Computed values

Crystal & Space group & Case & Functional & Atomic volume [Å³ per atom] \\
\hline
Mn5NiSnGe & Amm2 & -0.5% uniaxial strain along [001] & DFT (PBE) & 13 \\